HgRh2Se4 (Fd-3m) by r²SCAN+rVV10 => mass density 7.91 g cm⁻³, formation energy ΔEcp relative to the most competing phases 15 meV per atom, cohesive energy 3.77 eV/atom